Relaxed structures from a DFT study of these cases, among others:
- the reaction OH(surface) + HCl(g) → Cl(surface) + H2O(g) on hydroxylated β-Ga2O3(010), with 5.8 terminal OH and 5.8 bridging OH per nm², after replacing 0.7 OH per nm² by Cl
- the reaction OH(surface) + 1/2 Cl2(g) → Cl(surface) + 1/2 O2(g) + 1/2 H2(g) on hydroxylated β-Ga2O3(010), with 5.8 terminal OH and 5.8 bridging OH per nm², after replacing 0.7 OH per nm² by Cl
- the reaction OH(surface) + HCl(g) → Cl(surface) + H2O(g) on hydroxylated β-Ga2O3(010), with 5.8 terminal OH and 5.8 bridging OH per nm², after replacing 2.9 OH per nm² by Cl
- the reaction OH(surface) + 1/2 Cl2(g) → Cl(surface) + 1/2 O2(g) + 1/2 H2(g) on hydroxylated β-Ga2O3(010), with 5.8 terminal OH and 5.8 bridging OH per nm², after replacing 2.9 OH per nm² by Cl
- the reaction OH(surface) + HCl(g) → Cl(surface) + H2O(g) on hydroxylated β-Ga2O3(010), with 5.8 terminal OH and 5.8 bridging OH per nm², after replacing 5.8 OH per nm² by Cl
- the reaction OH(surface) + 1/2 Cl2(g) → Cl(surface) + 1/2 O2(g) + 1/2 H2(g) on hydroxylated β-Ga2O3(010), with 5.8 terminal OH and 5.8 bridging OH per nm², after replacing 5.8 OH per nm² by Cl
- the removal of one surface atom as GaCl3(g) on hydroxylated β-Ga2O3(010), with 5.8 terminal OH and 5.8 bridging OH per nm², after replacing 5.8 OH per nm² by Cl
- the reaction OH(surface) + HCl(g) → Cl(surface) + H2O(g) on hydroxylated β-Ga2O3(010), with 5.8 terminal OH and 5.8 bridging OH per nm², after replacing 8.7 OH per nm² by Cl

They can include metastable forms and reference structures, such as a clean host or a free molecule. Learned potentials proposed many of the starting structures, and made any amorphous part.

The surface at one coverage (ClGa48H31O87), relaxed in r2SCAN+rVV10 with the first 64 atoms held:
167
Lattice="11.595 0 0 -2.9132 11.8541 0 0 0 31" pbc="T T F"
H 0.086 2.013 2
H 5.876 2.017 2.003
H 3.481 5.823 2.08
H 9.279 5.826 2.08
H 0.776 6.104 2.14
H 6.575 6.106 2.142
H 3.143 9.469 2.338
H 8.938 9.467 2.337
O 2.661 6.245 2.365
O 8.458 6.245 2.366
O -0.102 5.953 2.536
O 5.697 5.956 2.537
O 2.764 10.25 2.752
O 8.56 10.249 2.75
O -0.211 1.915 2.909
O 5.583 1.913 2.912
H -0.789 7.461 3.334
H 5.008 7.463 3.335
H 4.661 0.448 3.402
H 10.461 0.448 3.402
H -1.98 11.414 3.382
H 3.818 11.414 3.382
H 4.384 3.201 3.571
H 10.173 3.206 3.567
Ga 0.117 4.928 4.009
Ga 5.914 4.929 4.009
Ga 2.827 6.977 3.999
Ga 8.624 6.977 4
O 1.466 0.061 4.066
O 7.263 0.061 4.067
O -1.32 7.886 4.054
O 4.477 7.888 4.054
O 1.3 11.826 4.138
O 7.098 11.827 4.137
O 1.547 3.789 4.156
O 7.344 3.789 4.156
O 4.306 3.982 4.152
O 10.102 3.982 4.155
O 1.374 8.075 4.207
O 7.172 8.075 4.207
Ga 1.709 9.922 4.244
Ga 7.506 9.922 4.243
Ga 1.116 1.959 4.26
Ga 6.912 1.959 4.261
Ga 2.921 4.041 5.534
Ga 8.717 4.042 5.535
Ga 4.236 1.048 5.644
Ga 10.034 1.049 5.644
O 2.686 2.036 5.598
O 8.483 2.036 5.598
O 0.06 5.902 5.586
O 5.857 5.903 5.587
O 2.857 5.961 5.554
O 8.654 5.961 5.554
Ga -0.029 7.827 5.558
Ga 5.768 7.827 5.558
O 0.17 9.835 5.603
O 5.967 9.835 5.604
Ga -1.381 10.825 5.586
Ga 4.416 10.825 5.587
O 2.834 9.941 5.747
O 8.632 9.941 5.747
O 0.026 1.931 5.768
O 5.823 1.93 5.769
O 4.149 3.979 7.048
O -1.289 7.873 7.045
O 4.507 7.885 7.04
O 1.543 3.854 7.128
O 7.343 3.853 7.134
O 9.948 3.984 7.058
Ga -0.035 4.848 7.081
Ga 5.763 4.837 7.069
Ga 2.902 7.005 7.071
Ga 8.695 6.999 7.075
O 1.328 8.006 7.138
O 7.128 8.01 7.136
O 4.275 0.047 7.187
O 10.073 0.048 7.187
Ga 1.327 1.873 7.213
Ga 7.131 1.872 7.217
Ga 1.547 9.989 7.212
Ga 7.344 9.991 7.209
O -1.403 11.817 7.152
O 4.395 11.815 7.155
Ga 8.786 4.043 8.578
Ga 2.979 4.053 8.56
O 0.04 5.886 8.604
O 5.845 5.901 8.57
O 2.815 5.969 8.592
O 8.616 5.96 8.598
Ga -0.119 7.809 8.57
Ga 5.674 7.819 8.567
O 0.098 9.796 8.641
O 5.89 9.804 8.644
Ga 4.356 1.068 8.726
Ga 10.147 1.063 8.73
O 0.162 1.942 8.737
O 5.971 1.929 8.738
O 2.774 2.06 8.65
O 8.572 2.063 8.65
O 2.706 9.935 8.743
O 8.503 9.936 8.738
Ga -1.475 10.798 8.695
Ga 4.317 10.807 8.706
O 4.289 4.002 10
O 4.382 7.85 10.019
O -1.408 7.866 10.018
O 10.067 3.994 10.057
Ga 0.067 4.86 10.127
Ga 5.871 4.896 10.091
Ga 2.797 6.962 10.14
Ga 8.602 6.98 10.13
O 4.272 0.042 10.249
Ga 1.426 1.891 10.217
Ga 7.209 1.883 10.248
O 1.646 3.916 10.155
O 7.424 3.91 10.184
O 7.037 7.95 10.151
O 1.244 7.953 10.171
Ga 1.447 9.97 10.233
Ga 7.237 9.967 10.225
O -1.418 11.823 10.23
O 10.076 0.044 10.258
O 4.36 11.819 10.252
Ga 3.204 3.995 11.513
Ga -0.296 7.874 11.529
Ga 5.498 7.856 11.531
O 5.826 1.958 11.646
O 8.591 2.139 11.588
O 2.77 2.162 11.632
Ga 8.938 3.995 11.552
O 0.105 5.96 11.623
O 5.903 5.957 11.61
O 0.044 9.722 11.588
O 5.844 9.7 11.583
O 0.072 2.003 11.65
O 2.853 5.889 11.675
O 8.658 5.911 11.653
O 2.743 9.907 11.743
O 8.541 9.881 11.724
Ga 4.209 1.031 11.818
Ga 10.042 1.055 11.825
Ga -1.417 10.813 11.784
Ga 4.4 10.81 11.809
H 5.773 2.739 12.229
H 5.454 5.474 12.343
H -0.282 5.558 12.424
H 3.382 6.396 12.36
H 9.152 6.397 12.37
H 8.001 10.292 12.44
H 0.585 1.93 12.47
H 2.208 10.313 12.466
O 4.527 4.033 12.861
O -1.329 7.543 13.023
O 4.436 7.522 13.015
O 1.492 11.849 13.281
O 7.367 11.851 13.272
H 4.065 8.298 13.445
O 4.601 11.552 13.432
O -1.344 11.707 13.35
Cl 9.998 4.027 13.526
H -1.652 8.312 13.499
H 6.726 0.174 13.718
H 0.625 11.713 13.698
H 6.497 11.722 13.694
H -2.23 11.782 13.736
H 4.232 4.015 13.775

The surface at one coverage (Cl4Ga48H28O84), relaxed in r2SCAN+rVV10 with the first 64 atoms held:
164
Lattice="11.595 0 0 -2.9132 11.8541 0 0 0 31" pbc="T T F"
H 0.086 2.013 2
H 5.876 2.017 2.003
H 3.481 5.823 2.08
H 9.279 5.826 2.08
H 0.776 6.104 2.14
H 6.575 6.106 2.142
H 3.143 9.469 2.338
H 8.938 9.467 2.337
O 2.661 6.245 2.365
O 8.458 6.245 2.366
O -0.102 5.953 2.536
O 5.697 5.956 2.537
O 2.764 10.25 2.752
O 8.56 10.249 2.75
O -0.211 1.915 2.909
O 5.583 1.913 2.912
H -0.789 7.461 3.334
H 5.008 7.463 3.335
H 4.661 0.448 3.402
H 10.461 0.448 3.402
H -1.98 11.414 3.382
H 3.818 11.414 3.382
H 4.384 3.201 3.571
H 10.173 3.206 3.567
Ga 0.117 4.928 4.009
Ga 5.914 4.929 4.009
Ga 2.827 6.977 3.999
Ga 8.624 6.977 4
O 1.466 0.061 4.066
O 7.263 0.061 4.067
O -1.32 7.886 4.054
O 4.477 7.888 4.054
O 1.3 11.826 4.138
O 7.098 11.827 4.137
O 1.547 3.789 4.156
O 7.344 3.789 4.156
O 4.306 3.982 4.152
O 10.102 3.982 4.155
O 1.374 8.075 4.207
O 7.172 8.075 4.207
Ga 1.709 9.922 4.244
Ga 7.506 9.922 4.243
Ga 1.116 1.959 4.26
Ga 6.912 1.959 4.261
Ga 2.921 4.041 5.534
Ga 8.717 4.042 5.535
Ga 4.236 1.048 5.644
Ga 10.034 1.049 5.644
O 2.686 2.036 5.598
O 8.483 2.036 5.598
O 0.06 5.902 5.586
O 5.857 5.903 5.587
O 2.857 5.961 5.554
O 8.654 5.961 5.554
Ga -0.029 7.827 5.558
Ga 5.768 7.827 5.558
O 0.17 9.835 5.603
O 5.967 9.835 5.604
Ga -1.381 10.825 5.586
Ga 4.416 10.825 5.587
O 2.834 9.941 5.747
O 8.632 9.941 5.747
O 0.026 1.931 5.768
O 5.823 1.93 5.769
O 1.545 3.864 7.13
O 7.342 3.864 7.131
O 4.148 3.992 7.061
O 9.945 3.992 7.062
Ga -0.035 4.851 7.086
Ga 5.763 4.852 7.086
Ga 2.901 6.998 7.073
Ga 8.699 6.999 7.074
O -1.286 7.871 7.052
O 4.511 7.871 7.052
O 1.328 7.998 7.135
O 7.126 7.999 7.135
O -1.405 11.819 7.148
O 4.393 11.819 7.149
O 4.277 0.046 7.184
O 10.075 0.046 7.184
Ga 1.33 1.879 7.211
Ga 7.127 1.879 7.212
Ga 1.545 9.986 7.205
Ga 7.343 9.986 7.204
O 2.771 2.07 8.634
O 8.568 2.07 8.635
Ga 2.98 4.054 8.578
Ga 8.777 4.055 8.578
O 0.039 5.888 8.613
O 5.837 5.888 8.613
O 2.825 5.974 8.606
O 8.623 5.974 8.606
Ga -0.115 7.808 8.577
Ga 5.682 7.808 8.577
O 0.1 9.791 8.627
O 5.897 9.792 8.627
Ga 4.349 1.078 8.717
Ga 10.146 1.078 8.716
O 0.162 1.952 8.73
O 5.96 1.952 8.731
O 2.712 9.915 8.725
O 8.51 9.916 8.724
Ga -1.475 10.791 8.686
Ga 4.323 10.791 8.687
O 4.261 3.997 10.061
O 10.059 3.997 10.061
Ga 0.055 4.867 10.14
Ga 5.853 4.867 10.14
Ga 2.812 6.995 10.133
Ga 8.61 6.995 10.134
O -1.395 7.866 10.059
O 4.403 7.866 10.058
O 4.3 0.059 10.235
O 10.097 0.059 10.234
Ga 1.417 1.863 10.214
Ga 7.215 1.863 10.214
O 1.623 3.906 10.174
O 7.421 3.906 10.174
O 1.245 7.955 10.167
O 7.042 7.955 10.167
Ga 1.452 9.998 10.206
Ga 7.249 9.998 10.206
O -1.419 11.804 10.217
O 4.378 11.804 10.218
Ga 3.118 3.963 11.545
Ga 8.916 3.964 11.546
Ga -0.247 7.901 11.542
Ga 5.55 7.901 11.542
O 0.061 9.752 11.545
O 5.859 9.751 11.544
O 2.803 2.111 11.558
O 8.601 2.112 11.559
O 2.81 5.889 11.635
O 8.607 5.889 11.636
O 0.061 5.977 11.639
O 5.859 5.977 11.639
O 0.106 1.969 11.687
O 5.903 1.97 11.686
O 2.748 9.887 11.691
O 8.546 9.887 11.69
Ga 4.266 1.044 11.822
Ga 10.064 1.044 11.822
Ga -1.413 10.807 11.793
Ga 4.384 10.807 11.794
H -0.304 5.56 12.443
H 5.493 5.56 12.443
H 3.173 6.309 12.438
H 8.971 6.309 12.438
H 2.208 10.223 12.44
H 8.005 10.223 12.44
H 0.648 1.704 12.456
H 6.444 1.711 12.458
O 1.507 11.826 13.265
O 4.419 11.849 13.269
O 7.303 11.826 13.264
O -1.381 11.852 13.267
Cl 4.149 4.045 13.518
Cl 9.946 4.045 13.518
Cl -1.272 7.831 13.519
Cl 4.526 7.831 13.519
H 0.642 11.747 13.699
H 6.438 11.745 13.697
H -2.18 11.719 13.796
H 3.619 11.719 13.798

The surface at one coverage (Cl8Ga48H24O80), relaxed in r2SCAN+rVV10 with the first 64 atoms held:
160
Lattice="11.595 0 0 -2.9132 11.8541 0 0 0 31" pbc="T T F"
H 0.086 2.013 2
H 5.876 2.017 2.003
H 3.481 5.823 2.08
H 9.279 5.826 2.08
H 0.776 6.104 2.14
H 6.575 6.106 2.142
H 3.143 9.469 2.338
H 8.938 9.467 2.337
O 2.661 6.245 2.365
O 8.458 6.245 2.366
O -0.102 5.953 2.536
O 5.697 5.956 2.537
O 2.764 10.25 2.752
O 8.56 10.249 2.75
O -0.211 1.915 2.909
O 5.583 1.913 2.912
H -0.789 7.461 3.334
H 5.008 7.463 3.335
H 4.661 0.448 3.402
H 10.461 0.448 3.402
H -1.98 11.414 3.382
H 3.818 11.414 3.382
H 4.384 3.201 3.571
H 10.173 3.206 3.567
Ga 0.117 4.928 4.009
Ga 5.914 4.929 4.009
Ga 2.827 6.977 3.999
Ga 8.624 6.977 4
O 1.466 0.061 4.066
O 7.263 0.061 4.067
O -1.32 7.886 4.054
O 4.477 7.888 4.054
O 1.3 11.826 4.138
O 7.098 11.827 4.137
O 1.547 3.789 4.156
O 7.344 3.789 4.156
O 4.306 3.982 4.152
O 10.102 3.982 4.155
O 1.374 8.075 4.207
O 7.172 8.075 4.207
Ga 1.709 9.922 4.244
Ga 7.506 9.922 4.243
Ga 1.116 1.959 4.26
Ga 6.912 1.959 4.261
Ga 2.921 4.041 5.534
Ga 8.717 4.042 5.535
Ga 4.236 1.048 5.644
Ga 10.034 1.049 5.644
O 2.686 2.036 5.598
O 8.483 2.036 5.598
O 0.06 5.902 5.586
O 5.857 5.903 5.587
O 2.857 5.961 5.554
O 8.654 5.961 5.554
Ga -0.029 7.827 5.558
Ga 5.768 7.827 5.558
O 0.17 9.835 5.603
O 5.967 9.835 5.604
Ga -1.381 10.825 5.586
Ga 4.416 10.825 5.587
O 2.834 9.941 5.747
O 8.632 9.941 5.747
O 0.026 1.931 5.768
O 5.823 1.93 5.769
O 4.518 7.887 7.048
O 1.538 3.865 7.125
O 7.331 3.851 7.146
O 4.144 3.991 7.062
O 9.922 3.985 7.087
Ga -0.054 4.838 7.081
Ga 5.761 4.848 7.084
Ga 2.909 7.01 7.061
Ga 8.703 6.987 7.084
O -1.288 7.875 7.05
O 1.33 8 7.12
O 7.137 8.007 7.143
O -1.4 11.823 7.142
O 4.271 0.047 7.191
O 10.076 0.048 7.188
Ga 1.334 1.883 7.196
Ga 7.121 1.88 7.226
Ga 1.547 9.988 7.19
Ga 7.348 9.991 7.208
O 4.398 11.82 7.153
O 2.767 2.071 8.616
Ga 8.758 4.041 8.643
Ga 2.963 4.075 8.572
O -0.001 5.871 8.604
O 5.844 5.9 8.597
O 2.827 5.99 8.588
O 8.607 5.971 8.619
Ga -0.098 7.789 8.562
Ga 5.703 7.816 8.567
O 0.118 9.797 8.616
O 5.916 9.806 8.643
Ga 4.334 1.063 8.734
Ga 10.133 1.075 8.726
O 0.149 1.946 8.707
O 8.552 2.046 8.656
O 2.738 9.923 8.695
O 8.526 9.939 8.73
Ga -1.454 10.788 8.667
Ga 4.345 10.806 8.699
O 5.952 1.908 8.756
O -1.38 7.885 10.039
O 4.213 4.057 10.06
Ga -0.041 4.861 10.143
Ga 5.833 4.872 10.123
Ga 2.856 7.009 10.116
Ga 8.637 6.985 10.147
O 1.265 7.929 10.092
O 4.464 7.86 10.05
Ga 1.396 1.901 10.167
O 1.564 3.945 10.158
O 7.37 3.872 10.178
O 9.956 4.012 10.163
O 7.107 8.011 10.197
Ga 1.5 9.938 10.159
Ga 7.293 10.001 10.224
O -1.372 11.818 10.202
O 4.316 0.015 10.278
O 10.113 0.047 10.256
Ga 7.194 1.86 10.258
O 4.357 11.787 10.269
O 2.779 2.172 11.424
Ga 3.047 4.036 11.54
Ga -0.233 7.857 11.515
O 0.162 9.682 11.519
O 2.87 9.695 11.549
O 0.1 1.878 11.608
O 8.578 2.059 11.58
O 0.118 5.998 11.614
O 2.842 5.964 11.645
O 5.848 6.003 11.588
Ga 5.593 7.91 11.55
O 5.928 9.779 11.594
O 5.759 1.959 11.677
O 8.688 5.937 11.668
O 8.709 9.989 11.726
Ga -1.231 10.822 11.733
Ga 10.05 1.033 11.83
Ga 4.155 1.076 11.778
Ga 8.769 3.956 11.763
Ga 4.404 10.774 11.824
H 0.233 2.518 12.328
H -0.222 5.552 12.423
H 6.195 5.555 12.397
H 3.324 6.333 12.411
H 2.448 9.563 12.409
H 6.09 2.455 12.461
H 8.984 6.392 12.478
H 8.217 10.104 12.559
Cl 2.855 0.032 13.419
Cl 7.14 4.038 13.424
Cl 10.469 3.954 13.368
Cl 4.589 7.844 13.532
Cl -1.237 7.88 13.514
Cl 3.65 3.922 13.643
Cl 10.266 0.03 13.732
Cl 3.856 11.677 13.693

The surface at one coverage (Cl12Ga48H20O76), relaxed in r2SCAN+rVV10 with the first 64 atoms held:
156
Lattice="11.595 0 0 -2.9132 11.8541 0 0 0 31" pbc="T T F"
H 0.086 2.013 2
H 5.876 2.017 2.003
H 3.481 5.823 2.08
H 9.279 5.826 2.08
H 0.776 6.104 2.14
H 6.575 6.106 2.142
H 3.143 9.469 2.338
H 8.938 9.467 2.337
O 2.661 6.245 2.365
O 8.458 6.245 2.366
O -0.102 5.953 2.536
O 5.697 5.956 2.537
O 2.764 10.25 2.752
O 8.56 10.249 2.75
O -0.211 1.915 2.909
O 5.583 1.913 2.912
H -0.789 7.461 3.334
H 5.008 7.463 3.335
H 4.661 0.448 3.402
H 10.461 0.448 3.402
H -1.98 11.414 3.382
H 3.818 11.414 3.382
H 4.384 3.201 3.571
H 10.173 3.206 3.567
Ga 0.117 4.928 4.009
Ga 5.914 4.929 4.009
Ga 2.827 6.977 3.999
Ga 8.624 6.977 4
O 1.466 0.061 4.066
O 7.263 0.061 4.067
O -1.32 7.886 4.054
O 4.477 7.888 4.054
O 1.3 11.826 4.138
O 7.098 11.827 4.137
O 1.547 3.789 4.156
O 7.344 3.789 4.156
O 4.306 3.982 4.152
O 10.102 3.982 4.155
O 1.374 8.075 4.207
O 7.172 8.075 4.207
Ga 1.709 9.922 4.244
Ga 7.506 9.922 4.243
Ga 1.116 1.959 4.26
Ga 6.912 1.959 4.261
Ga 2.921 4.041 5.534
Ga 8.717 4.042 5.535
Ga 4.236 1.048 5.644
Ga 10.034 1.049 5.644
O 2.686 2.036 5.598
O 8.483 2.036 5.598
O 0.06 5.902 5.586
O 5.857 5.903 5.587
O 2.857 5.961 5.554
O 8.654 5.961 5.554
Ga -0.029 7.827 5.558
Ga 5.768 7.827 5.558
O 0.17 9.835 5.603
O 5.967 9.835 5.604
Ga -1.381 10.825 5.586
Ga 4.416 10.825 5.587
O 2.834 9.941 5.747
O 8.632 9.941 5.747
O 0.026 1.931 5.768
O 5.823 1.93 5.769
O 1.537 3.875 7.115
O 7.34 3.868 7.138
O 4.146 3.984 7.056
O 9.94 4.02 7.058
Ga 5.751 4.85 7.08
Ga -0.034 4.879 7.116
Ga 2.905 7.003 7.077
Ga 8.72 7.009 7.072
O -1.25 7.842 7.112
O 4.526 7.861 7.063
O 1.33 7.985 7.123
O 7.139 8.001 7.138
O 4.404 11.832 7.136
O 10.071 0.031 7.175
O 4.284 0.052 7.193
Ga 1.349 1.869 7.19
Ga 7.114 1.883 7.179
Ga 1.524 9.981 7.195
Ga 7.358 9.975 7.2
O -1.416 11.808 7.159
O 2.763 2.07 8.604
O 8.577 2.06 8.573
Ga 2.944 4.049 8.557
Ga 8.769 4.093 8.556
O 5.839 5.87 8.606
O 2.849 5.964 8.613
O 8.609 6.009 8.621
Ga 5.697 7.792 8.589
O 0.106 9.787 8.63
O 5.9 9.802 8.606
Ga 10.143 1.055 8.699
O 5.96 1.943 8.725
O 0.098 2.007 8.654
O -0.004 5.842 8.705
Ga -0.054 7.78 8.68
O 2.761 9.881 8.661
O 8.518 9.941 8.744
Ga -1.45 10.803 8.737
Ga 4.331 10.793 8.657
Ga 4.337 1.072 8.758
Ga 7.336 1.836 10.056
O 1.599 3.895 10.127
O 4.228 3.951 10.053
O 9.896 3.991 10.074
Ga 5.792 4.88 10.141
Ga 2.83 7.005 10.137
Ga 8.632 7.042 10.136
O 4.473 7.77 10.103
O 1.309 7.961 10.069
O 7.057 8.004 10.149
O 1.501 0.037 10.212
Ga 1.241 1.921 10.155
O 7.297 3.834 10.209
Ga -0.049 4.785 10.231
O -1.342 7.882 10.207
Ga 1.569 9.89 10.158
Ga 7.205 10.015 10.166
O 4.314 11.816 10.195
O 4.383 0.02 10.251
O 10.124 0.066 10.251
Ga 2.947 0.087 11.45
O 2.591 1.943 11.531
O 8.524 2.034 11.485
Ga 3.111 3.694 11.5
O 5.816 9.842 11.459
O 0.242 10.072 11.525
O -0.104 2.14 11.57
Ga 8.719 3.949 11.59
O 8.529 5.95 11.616
O 5.826 5.969 11.625
Ga 5.617 7.944 11.596
O 2.914 9.633 11.59
Ga -0.93 8.736 11.815
Ga 4.337 10.848 11.796
Ga 10.009 1.026 11.85
Cl 8.648 9.709 12.133
Cl 2.832 5.903 12.156
Cl -0.226 5.268 12.324
H 0.355 2.326 12.408
H 6.334 5.653 12.387
H 9.003 6.241 12.409
H 2.404 9.593 12.413
Cl 4.768 3.267 13.161
Cl 6.732 0.14 13.505
Cl 8.336 4.008 13.737
Cl 5.215 7.973 13.727
Cl 3.107 0.033 13.836
Cl 10.198 0.305 13.829
Cl -0.614 8 13.798
Cl 1.525 3.211 14.336
Ga 3.373 2.131 14.601
Cl 4.323 2.051 16.476

The surface at one coverage (Cl16Ga48H16O72), relaxed in r2SCAN+rVV10 with the first 64 atoms held:
152
Lattice="11.595 0 0 -2.9132 11.8541 0 0 0 31" pbc="T T F"
H 0.086 2.013 2
H 5.876 2.017 2.003
H 3.481 5.823 2.08
H 9.279 5.826 2.08
H 0.776 6.104 2.14
H 6.575 6.106 2.142
H 3.143 9.469 2.338
H 8.938 9.467 2.337
O 2.661 6.245 2.365
O 8.458 6.245 2.366
O -0.102 5.953 2.536
O 5.697 5.956 2.537
O 2.764 10.25 2.752
O 8.56 10.249 2.75
O -0.211 1.915 2.909
O 5.583 1.913 2.912
H -0.789 7.461 3.334
H 5.008 7.463 3.335
H 4.661 0.448 3.402
H 10.461 0.448 3.402
H -1.98 11.414 3.382
H 3.818 11.414 3.382
H 4.384 3.201 3.571
H 10.173 3.206 3.567
Ga 0.117 4.928 4.009
Ga 5.914 4.929 4.009
Ga 2.827 6.977 3.999
Ga 8.624 6.977 4
O 1.466 0.061 4.066
O 7.263 0.061 4.067
O -1.32 7.886 4.054
O 4.477 7.888 4.054
O 1.3 11.826 4.138
O 7.098 11.827 4.137
O 1.547 3.789 4.156
O 7.344 3.789 4.156
O 4.306 3.982 4.152
O 10.102 3.982 4.155
O 1.374 8.075 4.207
O 7.172 8.075 4.207
Ga 1.709 9.922 4.244
Ga 7.506 9.922 4.243
Ga 1.116 1.959 4.26
Ga 6.912 1.959 4.261
Ga 2.921 4.041 5.534
Ga 8.717 4.042 5.535
Ga 4.236 1.048 5.644
Ga 10.034 1.049 5.644
O 2.686 2.036 5.598
O 8.483 2.036 5.598
O 0.06 5.902 5.586
O 5.857 5.903 5.587
O 2.857 5.961 5.554
O 8.654 5.961 5.554
Ga -0.029 7.827 5.558
Ga 5.768 7.827 5.558
O 0.17 9.835 5.603
O 5.967 9.835 5.604
Ga -1.381 10.825 5.586
Ga 4.416 10.825 5.587
O 2.834 9.941 5.747
O 8.632 9.941 5.747
O 0.026 1.931 5.768
O 5.823 1.93 5.769
O 1.536 3.881 7.124
O 7.32 3.881 7.124
O 4.145 4.01 7.069
O 9.94 4.012 7.051
Ga -0.046 4.881 7.117
Ga 5.75 4.894 7.129
Ga 2.927 7.001 7.077
Ga 8.718 7.021 7.061
O -1.233 7.821 7.107
O 4.562 7.82 7.126
O 1.353 7.983 7.117
O 7.136 7.987 7.118
O -1.407 11.83 7.139
O 4.395 11.828 7.142
O 4.281 0.043 7.178
O 10.075 0.04 7.183
Ga 1.326 1.882 7.151
Ga 7.117 1.877 7.179
Ga 1.552 9.976 7.195
Ga 7.336 9.971 7.196
Ga 8.724 4.074 8.531
O 2.759 2.063 8.568
O 8.541 2.073 8.578
Ga 2.959 4.07 8.564
O 2.87 5.977 8.629
O 8.626 5.982 8.591
O 0.117 9.79 8.582
O 5.91 9.79 8.616
Ga 4.335 1.052 8.73
Ga 10.102 1.053 8.737
O 0.074 2.011 8.651
O 5.895 2.005 8.685
O 0.035 5.837 8.724
O 5.792 5.829 8.741
Ga -0.039 7.785 8.662
Ga 5.741 7.78 8.694
O 2.782 9.938 8.689
O 8.578 9.886 8.676
Ga -1.433 10.79 8.684
Ga 4.375 10.826 8.711
Ga 1.383 1.867 9.964
O 9.919 3.965 10.002
O 1.338 8.025 10.014
O 7.126 8.003 10.041
Ga 7.177 1.934 10.08
O 1.552 3.841 10.112
O 4.121 3.896 10.129
Ga 2.838 7.041 10.122
Ga 8.636 7.028 10.087
Ga 1.536 9.932 10.133
Ga 7.354 9.913 10.139
O 1.45 0.012 10.163
O 4.293 0.024 10.224
O 10.181 0.013 10.233
O 7.312 0.062 10.186
O 7.353 3.868 10.199
Ga -0.048 4.751 10.214
O -1.303 7.794 10.184
Ga 5.738 4.795 10.278
O 4.486 7.811 10.272
Ga 8.732 0.062 11.449
O 0.152 10.051 11.422
Ga 2.859 0.044 11.459
O 2.421 1.897 11.531
O 8.538 1.939 11.473
O 6.015 10.07 11.468
Ga 2.951 3.688 11.577
Ga 8.929 3.742 11.588
Ga -0.88 8.631 11.808
Ga 4.9 8.702 11.876
Cl 2.408 5.983 12.046
Cl 8.543 6.046 12.084
Cl 5.619 1.851 12.189
Cl 8.75 9.639 12.213
Cl 2.91 9.743 12.151
Cl -0.359 4.376 12.437
Cl 5.522 5.271 12.367
Cl -0.241 7.619 13.56
Cl -0.04 1.279 13.662
Cl 0.27 11.791 13.805
Cl 5.312 11.851 13.795
Cl 2.965 3.534 13.927
Cl 5.355 8.055 13.851
Ga 6.946 1.819 13.971
Cl 8.302 3.575 13.982
Ga 1.877 1.609 14.566
Cl 5.809 1.763 15.752
Cl 1.974 1.689 16.676
